At the GGA-PBEsol level, P diffusion along the Σ9 (221)[1-10] symmetric tilt grain boundary in fcc Cu (remark: the same calculation in r2SCAN missed its lab check) shows a ΔE_sub of P relative to the most stable P state there of 0.00 eV, an energy of the P_Cu–v_Cu pair above the most favourable P configuration there of 0.42 eV and a ΔE of the P interstitial or interstitialcy vs. the most stable P configuration there of 0.39 eV.